Relaxed structures from a DFT study of a Si vacancy near the interface of HfO2/SiO2 on Si(001)

They can include metastable forms and reference structures, such as a clean host or a free molecule. Learned potentials proposed many of the starting structures, and made any amorphous part.

A periodic cell (H4Hf33O130Si121, charge -3, net moment 1 μB), relaxed in r2SCAN:
288
Lattice="10.8885 0 0 0 10.8885 0 1.0762 -0.3654 37.9438" pbc="T T T"
O 2.815 2.74 0.139
O 8.277 8.119 0.189
Si 3.997 3.861 0.303
Si 9.427 9.27 0.274
Si 1.559 1.737 0.432
Si 1.969 7.05 0.382
Si 4.066 9.39 0.441
Si 7.163 6.977 0.508
Si 7.469 1.796 0.582
Si 9.139 3.575 0.622
Si 2.787 0.054 1.632
Si 0.204 8.141 1.551
Si 8.441 0.017 1.729
Si 5.63 2.779 1.665
Si 2.981 5.466 1.738
Si 8.265 5.386 1.809
Si 5.593 8.194 1.764
Si 0.06 2.76 1.868
Si 4.225 1.383 2.999
Si 9.742 6.793 3.014
Si 1.486 9.527 3.013
Si 1.509 4.158 3.095
Si 6.99 9.574 3.073
Si 9.736 1.295 3.215
Si 6.877 4.106 3.172
Si 4.294 6.807 3.152
Si 5.579 0.032 4.412
Si 2.879 2.74 4.403
Si 2.865 8.195 4.419
Si 8.36 8.16 4.391
Si 8.289 2.705 4.462
Si 0.151 5.481 4.472
Si 0.21 10.829 4.509
Si 5.594 5.465 4.557
Si 1.553 1.365 5.808
Si 6.924 1.37 5.822
Si 4.204 4.077 5.835
Si 9.646 4.09 5.816
Si 1.52 6.832 5.804
Si 7.011 6.833 5.829
Si 9.69 9.491 5.819
Si 4.235 9.559 5.805
Si 8.312 -0.009 7.139
Si 11.03 2.713 7.136
Si 2.901 0.042 7.214
Si 5.58 2.734 7.198
Si 8.286 5.431 7.234
Si 2.864 5.466 7.168
Si 11.039 8.138 7.185
Si 5.624 8.195 7.159
Si 9.648 1.361 8.509
Si 1.487 4.085 8.486
Si 4.27 6.812 8.51
Si 1.52 9.511 8.513
Si 6.981 9.554 8.542
Si 4.244 1.427 8.614
Si 6.85 4.108 8.63
Si 9.679 6.79 8.563
Si 10.998 -0.06 9.832
Si 5.642 0.035 9.911
Si 8.279 2.717 9.894
Si 2.872 2.862 9.936
Si 11.084 5.445 9.885
Si 8.303 8.143 9.911
Si 2.912 8.16 9.86
Si 5.393 5.412 10.049
Si 1.524 1.324 11.053
Si 9.69 4.057 11.207
Si 1.841 6.543 11.189
Si 6.908 6.779 11.249
Si 4.341 9.487 11.223
Si 6.925 1.413 11.339
Si 9.73 9.44 11.279
Si 3.592 4.461 11.652
Si 2.973 0.07 12.404
Si 11.076 2.604 12.441
Si 0.389 8.025 12.533
Si 8.336 5.447 12.565
Si 8.304 -0.08 12.685
Si 5.493 2.879 12.682
Si 5.619 8.106 12.707
Si 1.801 3.982 13.426
Si 1.734 9.536 13.752
Si 9.785 1.25 13.89
Si 4.311 1.282 13.95
Si 9.816 6.766 13.892
Si 7.012 4.125 14.036
Si 4.166 6.755 14.002
Si 7.016 9.434 14.145
Si 11.138 5.099 14.855
Si 2.605 2.477 14.998
Si 0.578 0.13 15.128
Si 8.803 2.957 15.109
Si 3.375 8.681 15.213
Si 5.885 5.837 15.278
Si 5.136 10.369 15.252
Si 8.318 7.819 15.438
O 10.051 3.985 15.49
O 1.537 1.375 15.591
O 7.171 6.725 15.812
H 1.013 5.66 15.998
O 3.009 3.345 16.332
O 8.272 2.237 16.493
H 5.422 -0.058 16.646
O 11.238 10.209 16.553
O 5.165 5.436 16.708
O 2.55 8.618 16.692
O 8.986 8.128 16.934
Si 1.343 9.336 17.506
Si 2.617 3.386 17.887
O 6.521 3.554 17.896
O 10.087 5.929 17.944
Si 7.917 2.74 17.977
O 1.109 3.993 18.097
Si 5.35 4.655 18.081
Si 9.846 7.519 18.166
O 11.288 8.242 18.247
O 2.703 1.897 18.498
O 9.266 3.505 18.499
O 3.866 4.186 18.58
Si 10.544 4.525 18.622
O 2.005 10.253 18.675
O 7.53 1.515 18.945
O 5.95 5.573 19.285
Si 2.098 0.771 19.459
O 9.064 7.743 19.616
O 0.6 1.292 19.854
O 6.703 10.09 19.961
Si 7.58 0.559 20.231
O 10.734 4.792 20.204
O 9.172 0.249 20.438
O 2.974 0.614 20.81
Si 6.387 5.188 20.792
Si 10.437 1.041 21.027
O 7.829 4.528 21.073
Si 9.216 7.99 21.212
Hf 6.013 8.812 21.278
O 5.287 4.154 21.429
O 6.384 6.657 21.504
O 7.121 1.222 21.625
O 10.359 8.963 21.636
O 3.26 5.765 21.659
Hf 9.722 4.472 21.795
O 4.162 8.238 21.838
O 10.062 2.422 21.871
O 7.862 8.563 22.022
O 2.832 3.167 22.128
O 9.328 6.579 22.067
O 1.573 7.723 22.142
Si 3.891 4.369 22.178
O 11.118 0.302 22.305
Si 3.037 7.201 22.355
O 5.425 10.273 22.547
Hf 3.149 1.053 22.714
O 11.281 4.824 23.121
Hf 0.726 9.258 23.126
Hf 7.582 6.638 23.321
O 2.63 9.988 23.273
Hf 6.598 0.858 23.512
O 4.883 1.934 23.502
O 1.624 1.827 23.731
O 3.853 4.579 23.843
O 6.462 5.011 23.823
Hf 10.458 1.557 23.934
O 8.856 4.877 23.939
O 8.434 2.001 23.997
O 3.369 7.206 24.019
O 5.89 7.622 24.034
Hf 4.467 9.216 24.128
Hf 1.837 3.851 24.151
Hf 10.426 6.058 24.704
O 11.468 7.862 24.657
O 10.679 10.631 24.722
O 8.741 7.469 24.756
O 6.287 10.148 24.846
Hf 7.502 3.616 25.01
Hf 5.038 5.941 24.986
O 3.799 0.312 25.104
O 11.005 3.072 25.24
O 1.383 5.503 25.417
O 6.543 1.718 25.476
Hf 4.51 2.258 25.652
O 2.691 3.065 25.884
O 5.58 4.038 25.955
Hf 2.142 7.33 26.02
O 3.693 8.734 25.988
O 6.713 6.295 26.305
O 3.747 6.026 26.507
O 8.62 9.796 26.519
O 9.832 6.007 26.586
Hf 6.685 -0.245 26.763
Hf 8.333 7.652 26.768
Hf 10.526 10.428 26.781
O 1.531 0.79 26.903
O 7.995 3.775 26.9
O 1.31 9.141 26.89
Hf 3.131 10.46 26.933
O 9.965 1.467 27.038
Hf 0.963 2.703 27.147
O 4.646 1.176 27.375
O 6.683 8.735 27.593
Hf 6.53 4.984 27.888
O 10.012 7.962 27.999
O 1.922 6.899 28.071
O 7.246 1.174 28.158
O 10.393 3.918 28.203
O 2.25 3.797 28.327
Hf 8.868 2.496 28.353
O 4.906 3.824 28.536
Hf 3.404 5.485 28.501
O 8.065 6.176 28.55
Hf 9.994 5.869 28.712
O 5.217 6.477 28.831
O 2.776 9.729 28.919
O 10.622 10.351 28.875
Hf 0.847 8.538 28.981
Hf 5.581 1.961 29.155
Hf 5.762 8.406 29.342
O 0.914 1.89 29.381
O 7.298 3.491 29.392
O 5.41 10.551 29.617
O 3.736 1.562 29.933
O 11.058 6.963 30.121
Hf 2.344 3 30.209
O 9.253 1.886 30.261
O 2.87 5.154 30.386
O 7.343 8.226 30.382
Hf 3.626 10.418 30.537
Hf 10.884 0.508 30.582
O 9.533 4.668 30.756
O 4.438 8.544 30.924
O 0.884 9.387 30.903
O 5.843 2.554 31.245
Hf 7.914 3.27 31.373
O 1.934 0.879 31.616
O 1.049 3.712 31.681
Si 7.683 8.435 31.94
Si 10.566 4.521 31.977
O 3.493 3.423 32.081
O 7.071 4.96 32.079
Hf 11.136 7.891 32.135
O 9.146 7.877 32.205
O 9.867 0.126 32.29
O 2.382 7.248 32.255
O 7.443 9.986 32.313
Si 4.823 2.637 32.513
Hf 2.498 5.219 32.457
O 7.798 1.743 32.63
O 11.219 5.841 32.632
O 3.2 9.87 32.727
O 6.491 7.621 32.784
Si 8.392 0.281 32.921
O 4.245 1.153 32.888
O 4.714 5.972 32.939
Hf 4.046 7.985 32.949
Si 2.731 0.506 33.002
O 9.756 3.616 33.091
Si 6.363 5.963 33.094
O 5.418 3.344 33.862
O 11.163 8.738 33.937
O 1.903 0.807 34.321
O 2.426 5.227 34.422
O 8.235 0.093 34.546
O 7.162 5.847 34.515
Si 9.962 3.46 34.747
O 3.402 7.643 34.818
O 11.487 2.906 35.091
O 9.231 7.477 35.248
O 8.765 2.529 35.27
O 3.461 2.558 35.338
O 9.611 4.931 35.307
Si 5.087 2.821 35.387
Si 2.429 6.48 35.443
Si 10.728 8.153 35.368
O 6.173 1.592 35.525
Si 1.932 1.974 35.458
Si 8.454 6.075 35.489
Si 7.786 1.262 35.568
O 11.805 7.001 35.727
O 5.405 3.817 36.638
O 10.771 9.228 36.616
O 1.833 1.274 36.914
O 2.845 5.904 36.906
O 7.821 6.011 36.981
O 8.125 0.791 37.064
H 10.694 3.622 37.23
H 5.793 9.596 37.172
O 4.062 7.893 37.892

A periodic cell (H4Hf33O130Si121, charge -3, net moment 1 μB), relaxed in r2SCAN:
288
Lattice="10.8885 0 0 0 10.8885 0 1.0762 -0.3654 37.9438" pbc="T T T"
O 2.805 2.729 0.129
O 8.267 8.117 0.185
Si 3.984 3.852 0.305
Si 9.418 9.265 0.277
Si 1.548 1.732 0.432
Si 1.957 7.045 0.389
Si 4.053 9.388 0.445
Si 7.154 6.975 0.508
Si 7.458 1.793 0.586
Si 9.127 3.573 0.626
Si 2.776 0.052 1.637
Si 0.189 8.136 1.559
Si 8.43 0.012 1.734
Si 5.618 2.776 1.669
Si 2.966 5.455 1.74
Si 8.251 5.384 1.812
Si 5.582 8.191 1.764
Si 10.94 2.759 1.868
Si 4.213 1.383 3.007
Si 9.723 6.791 3.024
Si 1.477 9.524 3.016
Si 1.487 4.159 3.108
Si 4.288 6.793 3.144
Si 6.976 9.572 3.079
Si 9.728 1.293 3.214
Si 6.866 4.101 3.175
Si 5.568 0.028 4.422
Si 2.868 2.745 4.408
Si 2.856 8.175 4.402
Si 8.341 8.157 4.406
Si 8.283 2.703 4.463
Si 11.007 5.478 4.492
Si 0.202 10.832 4.51
Si 5.587 5.46 4.561
Si 1.54 1.373 5.81
Si 6.923 1.372 5.827
Si 4.195 4.082 5.842
Si 9.611 4.086 5.846
Si 1.508 6.834 5.801
Si 4.222 9.527 5.787
Si 9.679 9.497 5.819
Si 6.994 6.825 5.851
Si 8.313 -0.003 7.149
Si 2.898 0.019 7.171
Si 5.565 2.724 7.198
Si 11.033 2.736 7.154
Si 2.841 5.47 7.169
Si 11.029 8.146 7.182
Si 5.602 8.185 7.176
Si 8.235 5.416 7.286
Si 9.647 1.381 8.516
Si 1.548 4.048 8.516
Si 4.232 6.808 8.535
Si 6.982 9.543 8.54
Si 1.49 9.554 8.497
Si 4.214 1.389 8.56
Si 9.686 6.782 8.56
Si 6.753 4.1 8.706
Si 2.902 8.232 9.833
Si 11.029 0.009 9.861
Si 5.661 0.061 9.881
Si 8.263 2.727 9.903
Si 3.087 2.945 9.922
Si 11.101 5.43 9.872
Si 8.307 8.134 9.906
Si 5.206 5.375 10.169
Si 1.641 1.43 10.987
Si 9.684 4.084 11.196
Si 1.689 6.748 11.183
Si 6.892 6.75 11.211
Si 4.35 9.539 11.199
Si 9.707 9.488 11.255
Si 6.954 1.398 11.357
Si 3.382 5.39 12.249
Si 2.997 0.123 12.393
Si 11.133 2.661 12.375
Si 8.322 5.446 12.57
Si 11.177 8.124 12.558
Si 5.714 8.195 12.633
Si 8.339 -0.044 12.677
Si 5.577 2.813 12.695
Si 1.775 4.042 13.486
Si 1.723 9.589 13.714
Si 9.843 1.311 13.856
Si 9.79 6.768 13.902
Si 4.373 1.266 13.963
Si 7.071 4.055 14.049
Si 4.307 6.837 13.963
Si 7.051 9.472 14.158
Si 11.131 5.146 14.921
Si 2.682 2.499 14.988
Si 0.606 0.182 15.111
Si 8.868 2.973 15.149
Si 3.318 8.691 15.174
Si 5.929 5.745 15.269
Si 5.121 10.312 15.264
Si 8.303 7.822 15.434
O 1.569 1.43 15.558
O 10.095 4.008 15.583
O 7.118 6.756 15.779
H 1.007 5.765 16.033
O 3.04 3.374 16.332
O 8.336 2.201 16.509
O 11.253 10.262 16.537
O 2.504 8.594 16.65
O 5.167 5.408 16.69
H 5.369 10.705 16.687
O 8.952 8.113 16.941
Si 1.329 9.351 17.484
Si 2.631 3.39 17.885
O 6.545 3.537 17.855
Si 7.943 2.725 17.977
O 10.097 5.938 17.956
O 1.128 4.006 18.099
Si 5.371 4.631 18.071
Si 9.832 7.524 18.169
O 11.26 8.277 18.23
O 2.701 1.892 18.476
O 9.278 3.51 18.511
O 3.89 4.17 18.586
Si 10.558 4.529 18.627
O 2.03 10.248 18.646
O 7.537 1.515 18.955
O 5.981 5.549 19.268
Si 2.108 0.763 19.441
O 9.059 7.746 19.62
O 0.607 1.271 19.839
O 6.709 10.084 19.962
Si 7.588 0.551 20.235
O 10.749 4.793 20.209
O 9.181 0.239 20.437
O 2.985 0.61 20.792
Si 6.399 5.179 20.786
Si 10.448 1.031 21.021
O 7.838 4.516 21.073
Si 9.216 7.988 21.218
Hf 6.015 8.807 21.28
O 5.291 4.153 21.42
O 6.394 6.65 21.491
O 7.13 1.213 21.628
O 10.36 8.96 21.641
O 3.259 5.76 21.652
Hf 9.729 4.465 21.796
O 4.163 8.229 21.811
O 10.074 2.415 21.861
O 7.864 8.558 22.029
O 2.84 3.159 22.115
O 9.331 6.573 22.064
O 1.577 7.72 22.136
Si 3.894 4.365 22.17
O 11.136 0.297 22.297
Si 3.041 7.198 22.346
O 5.425 10.268 22.547
Hf 3.155 1.048 22.699
O 11.287 4.817 23.12
Hf 0.734 9.252 23.126
Hf 7.585 6.633 23.32
O 2.639 9.984 23.266
Hf 6.603 0.85 23.514
O 4.885 1.924 23.499
O 1.636 1.822 23.726
O 3.856 4.574 23.834
O 6.466 5.006 23.817
Hf 10.467 1.552 23.929
O 8.862 4.87 23.936
O 8.441 1.994 23.993
O 3.375 7.206 24.01
O 5.892 7.618 24.024
Hf 1.844 3.846 24.15
Hf 4.47 9.216 24.135
Hf 10.429 6.052 24.703
O 11.473 7.856 24.654
O 10.685 10.627 24.716
O 8.745 7.462 24.754
O 6.295 10.14 24.846
Hf 7.505 3.61 25.006
Hf 5.041 5.935 24.981
O 3.808 0.3 25.108
O 11.011 3.064 25.236
O 1.387 5.497 25.415
O 6.547 1.712 25.472
Hf 4.512 2.249 25.651
O 2.696 3.06 25.883
O 5.582 4.031 25.947
Hf 2.145 7.323 26.02
O 3.697 8.725 25.991
O 6.715 6.291 26.299
O 3.75 6.019 26.502
O 8.625 9.79 26.516
O 9.836 6.001 26.584
Hf 6.691 -0.253 26.764
Hf 8.337 7.646 26.767
Hf 10.531 10.425 26.779
O 1.536 0.785 26.9
O 7.997 3.77 26.896
O 1.314 9.135 26.889
Hf 3.134 10.452 26.938
O 9.969 1.463 27.036
Hf 0.966 2.698 27.148
O 4.647 1.173 27.376
O 6.69 8.729 27.594
Hf 6.532 4.98 27.883
O 10.014 7.954 27.999
O 1.926 6.895 28.069
O 7.248 1.169 28.155
O 10.396 3.913 28.2
O 2.253 3.791 28.325
Hf 8.87 2.491 28.352
O 4.909 3.82 28.531
Hf 3.407 5.478 28.501
O 8.066 6.171 28.545
Hf 9.995 5.862 28.714
O 5.22 6.473 28.826
O 2.776 9.726 28.923
O 10.624 10.346 28.872
Hf 0.848 8.532 28.982
Hf 5.583 1.957 29.154
Hf 5.763 8.401 29.341
O 0.915 1.885 29.377
O 7.299 3.486 29.389
O 5.413 10.548 29.615
O 3.738 1.559 29.93
O 11.062 6.956 30.12
Hf 2.343 2.994 30.208
O 9.255 1.882 30.259
O 2.873 5.148 30.384
O 7.343 8.22 30.38
Hf 3.631 10.416 30.538
Hf 10.883 0.502 30.581
O 9.533 4.665 30.753
O 4.44 8.541 30.923
O 0.878 9.382 30.903
O 5.841 2.553 31.243
Hf 7.913 3.266 31.373
O 1.933 0.875 31.611
O 1.047 3.708 31.678
Si 7.682 8.428 31.94
Si 10.564 4.517 31.975
O 3.49 3.417 32.08
O 7.068 4.956 32.077
Hf 11.135 7.887 32.138
O 9.145 7.868 32.203
O 9.866 0.123 32.288
O 2.381 7.244 32.253
O 7.444 9.98 32.312
Si 4.821 2.632 32.513
Hf 2.497 5.214 32.458
O 7.795 1.737 32.624
O 11.218 5.836 32.631
O 3.196 9.865 32.724
O 6.489 7.615 32.783
Si 8.39 0.276 32.921
O 4.243 1.146 32.881
O 4.712 5.967 32.937
Si 2.728 0.502 33
Hf 4.044 7.98 32.95
O 9.751 3.612 33.087
Si 6.361 5.958 33.094
O 5.414 3.338 33.862
O 11.157 8.736 33.937
O 1.898 0.802 34.317
O 2.425 5.225 34.422
O 8.231 0.091 34.545
O 7.159 5.842 34.514
Si 9.957 3.456 34.746
O 3.4 7.638 34.818
O 11.481 2.901 35.087
O 9.226 7.473 35.246
O 8.758 2.526 35.265
O 3.455 2.551 35.333
O 9.607 4.928 35.303
Si 5.081 2.815 35.388
Si 2.425 6.477 35.445
Si 10.723 8.151 35.37
O 6.167 1.586 35.523
Si 1.925 1.968 35.457
Si 8.449 6.071 35.489
Si 7.78 1.258 35.568
O 11.8 6.997 35.722
O 5.397 3.811 36.638
O 10.766 9.224 36.618
O 1.823 1.268 36.911
O 2.837 5.901 36.908
O 7.815 6.006 36.98
O 8.12 0.79 37.064
H 10.677 3.616 37.23
H 5.775 9.592 37.172
O 4.045 7.892 37.899

A periodic cell (H4Hf33O130Si121, charge -3, net moment 1 μB), relaxed in r2SCAN:
288
Lattice="10.8885 0 0 0 10.8885 0 1.0762 -0.3654 37.9438" pbc="T T T"
O 2.838 2.712 0.111
O 8.303 8.098 0.17
Si 4.013 3.84 0.291
Si 9.444 9.257 0.268
Si 1.576 1.722 0.423
Si 1.985 7.039 0.385
Si 4.085 9.375 0.441
Si 7.181 6.966 0.502
Si 7.486 1.784 0.58
Si 9.158 3.562 0.619
Si 2.805 0.04 1.631
Si 0.22 8.132 1.554
Si 8.459 0.001 1.724
Si 5.647 2.763 1.664
Si 3.002 5.444 1.726
Si 8.281 5.372 1.804
Si 5.615 8.179 1.762
Si 0.085 2.75 1.862
Si 4.249 1.363 3.002
Si 9.759 6.777 3.017
Si 1.51 9.513 3.016
Si 1.535 4.144 3.095
Si 4.321 6.777 3.139
Si 7.014 9.556 3.074
Si 9.763 1.278 3.204
Si 6.9 4.086 3.17
Si 5.604 0.003 4.419
Si 2.91 2.729 4.403
Si 8.377 8.143 4.401
Si 2.891 8.16 4.402
Si 8.323 2.687 4.455
Si 0.175 5.467 4.473
Si 0.236 10.821 4.51
Si 5.62 5.443 4.557
Si 1.586 1.356 5.808
Si 6.956 1.354 5.814
Si 4.233 4.064 5.843
Si 9.681 4.07 5.817
Si 1.549 6.818 5.808
Si 7.032 6.806 5.845
Si 4.262 9.498 5.796
Si 9.716 9.48 5.816
Si 8.341 -0.023 7.14
Si 2.944 0.003 7.173
Si 5.614 2.709 7.191
Si 11.087 2.724 7.152
Si 2.88 5.447 7.179
Si 8.319 5.403 7.239
Si 5.625 8.135 7.194
Si 11.07 8.136 7.186
Si 9.704 1.35 8.493
Si 1.588 4.035 8.538
Si 1.547 9.526 8.505
Si 7.009 9.516 8.529
Si 4.245 1.391 8.562
Si 6.864 4.101 8.634
Si 4.282 6.73 8.584
Si 9.722 6.774 8.561
Si 5.671 0.026 9.863
Si 11.064 -0.013 9.856
Si 8.332 2.715 9.857
Si 11.125 5.425 9.884
Si 8.331 8.125 9.912
Si 2.938 8.181 9.853
Si 3.126 2.933 9.951
Si 5.349 5.26 10.144
Si 1.645 1.429 10.982
Si 9.704 4.073 11.199
Si 6.906 6.739 11.203
Si 1.638 6.787 11.23
Si 4.359 9.523 11.207
Si 7.027 1.353 11.281
Si 9.713 9.504 11.251
Si 2.977 0.104 12.379
Si 11.144 2.657 12.392
Si 3.226 5.475 12.396
Si 8.345 5.46 12.559
Si 5.7 8.17 12.641
Si 11.146 8.161 12.575
Si 8.357 -0.046 12.684
Si 5.746 2.708 12.701
Si 1.696 4.073 13.572
Si 1.708 9.605 13.748
Si 4.326 1.301 13.916
Si 9.84 1.326 13.877
Si 9.774 6.786 13.914
Si 7.064 4.114 14.045
Si 4.246 6.897 14.027
Si 7.034 9.479 14.147
Si 2.669 2.532 15.013
Si 11.065 5.159 14.982
Si 0.599 0.2 15.151
Si 8.825 2.978 15.159
Si 3.319 8.763 15.23
Si 5.124 10.39 15.242
Si 5.875 5.778 15.288
Si 8.279 7.83 15.435
O 1.586 1.434 15.579
O 10 4.044 15.64
O 7.089 6.767 15.777
H 0.951 5.783 16.084
O 3.083 3.335 16.381
O 8.28 2.198 16.503
H 5.396 -0.051 16.642
O 11.254 10.301 16.59
O 5.147 5.425 16.719
O 2.526 8.676 16.714
O 8.952 8.093 16.934
Si 1.323 9.392 17.549
Si 2.64 3.365 17.928
O 6.533 3.557 17.86
Si 7.916 2.722 17.981
O 10.106 5.916 17.963
O 1.121 3.966 18.096
Si 5.358 4.643 18.097
Si 9.832 7.504 18.164
O 11.251 8.275 18.234
O 9.265 3.486 18.512
O 2.733 1.884 18.554
O 3.88 4.186 18.621
Si 10.554 4.5 18.63
O 1.995 10.262 18.747
O 7.477 1.512 18.943
O 5.984 5.549 19.295
Si 2.136 0.776 19.553
O 9.034 7.701 19.605
O 0.642 1.321 19.927
O 6.726 10.048 19.932
Si 7.601 0.519 20.197
O 10.756 4.764 20.21
O 9.206 0.246 20.326
Si 6.412 5.172 20.809
O 2.992 0.622 20.908
Si 10.416 1.036 21.029
O 7.857 4.533 21.111
Si 9.238 7.969 21.192
Hf 6.038 8.788 21.268
O 5.308 4.148 21.45
O 6.398 6.651 21.506
O 10.415 8.929 21.534
O 7.197 1.148 21.619
O 3.295 5.748 21.695
Hf 9.769 4.463 21.822
O 10.028 2.413 21.873
O 4.176 8.228 21.882
O 7.896 8.555 22.015
O 9.363 6.577 22.08
O 1.576 7.683 22.142
O 2.854 3.159 22.171
Si 3.919 4.351 22.22
O 10.981 0.256 22.336
Si 3.04 7.182 22.37
O 5.482 10.231 22.542
Hf 3.177 1.105 22.853
Hf 0.713 9.236 23.095
O 11.313 4.791 23.161
Hf 7.607 6.632 23.314
O 2.591 9.956 23.262
O 5.047 1.967 23.444
Hf 6.65 0.828 23.499
O 1.515 1.811 23.706
O 6.479 5.023 23.835
Hf 10.414 1.537 23.947
O 3.895 4.564 23.888
O 8.41 2.015 23.991
O 8.867 4.877 23.955
O 3.364 7.205 24.045
O 5.9 7.619 24.027
Hf 4.451 9.201 24.074
Hf 1.882 3.764 24.221
O 11.469 7.834 24.635
Hf 10.457 6.025 24.721
O 10.616 10.601 24.736
O 8.731 7.47 24.775
O 6.188 10.156 24.886
O 3.71 0.383 24.969
Hf 7.494 3.612 25.006
Hf 5.053 5.956 24.99
O 10.97 3.073 25.281
O 6.567 1.69 25.512
Hf 4.48 2.292 25.52
O 1.389 5.5 25.479
O 2.657 3.04 26.016
O 5.595 4.062 25.97
Hf 2.156 7.348 25.999
O 3.7 8.821 25.989
O 6.685 6.331 26.334
O 3.767 6.068 26.519
O 8.556 9.812 26.514
O 9.789 6.029 26.602
Hf 6.749 -0.181 26.733
O 1.417 0.79 26.843
Hf 8.284 7.635 26.756
Hf 10.489 10.423 26.778
Hf 3.025 10.545 26.843
O 7.985 3.792 26.901
O 1.262 9.141 26.851
O 9.888 1.457 27.053
Hf 0.907 2.734 27.173
O 4.672 0.92 27.3
O 6.457 8.867 27.553
Hf 6.483 4.952 27.879
O 9.962 8.001 27.989
O 1.933 6.94 28.067
O 7.224 1.172 28.191
O 10.346 3.94 28.215
Hf 8.837 2.522 28.361
O 2.16 3.87 28.366
O 4.852 3.754 28.496
Hf 3.369 5.503 28.496
O 8.013 6.207 28.539
Hf 9.939 5.892 28.718
O 2.762 9.759 28.822
O 5.212 6.441 28.852
O 10.605 10.36 28.878
Hf 0.833 8.547 28.951
Hf 5.534 1.92 29.147
O 0.904 1.897 29.355
O 7.26 3.505 29.389
Hf 5.735 8.379 29.37
O 5.364 10.531 29.657
O 3.68 1.542 29.876
O 11.038 6.983 30.098
Hf 2.33 3.017 30.202
O 9.248 1.909 30.264
O 2.903 5.17 30.399
O 7.352 8.252 30.355
Hf 3.554 10.393 30.495
Hf 10.874 0.523 30.57
O 9.502 4.689 30.755
O 4.368 8.51 30.882
O 0.942 9.394 30.873
O 5.816 2.524 31.22
Hf 7.89 3.268 31.367
O 1.917 0.89 31.606
O 1.029 3.728 31.655
Si 7.687 8.439 31.922
Si 10.544 4.535 31.967
O 3.477 3.411 32.072
O 7.043 4.949 32.072
Hf 11.146 7.906 32.12
O 9.152 7.886 32.178
O 9.854 0.111 32.264
O 2.366 7.246 32.261
O 7.432 9.983 32.31
Si 4.808 2.624 32.503
Hf 2.486 5.216 32.456
O 7.788 1.737 32.616
O 11.206 5.853 32.616
O 6.487 7.616 32.745
O 3.181 9.865 32.702
Si 8.384 0.277 32.912
O 4.232 1.143 32.88
O 4.705 5.978 32.942
Hf 4.029 7.986 32.947
Si 2.72 0.503 32.989
O 9.75 3.618 33.081
Si 6.354 5.965 33.087
O 5.415 3.331 33.844
O 11.159 8.741 33.922
O 1.895 0.799 34.31
O 2.424 5.225 34.418
O 8.245 0.093 34.536
O 7.164 5.859 34.5
Si 9.962 3.459 34.74
O 3.395 7.644 34.809
O 11.487 2.9 35.076
O 9.229 7.481 35.231
O 3.461 2.55 35.32
O 8.763 2.53 35.256
O 9.611 4.933 35.292
Si 5.088 2.808 35.375
Si 2.425 6.477 35.441
Si 10.727 8.155 35.358
O 6.176 1.579 35.507
Si 1.932 1.965 35.451
Si 8.455 6.078 35.48
Si 7.791 1.258 35.563
O 11.799 6.997 35.706
O 5.415 3.805 36.621
O 10.78 9.224 36.606
O 1.841 1.264 36.904
O 2.842 5.904 36.901
O 7.826 6.008 36.972
O 8.135 0.788 37.055
H 10.704 3.606 37.222
H 5.81 9.579 37.169
O 4.082 7.876 37.889
